Simulation summary

Within DFT-PBE, TiGeSi [Pmc21] is found to have a density of states N(E) averaged over approximately E_F ± 0.4 eV of 0.306 states/eV per atom.
TaAl2 [Fm-3m] was studied in DFT-PBE, where its mean atomic volume equals 20.5 Å³ per atom.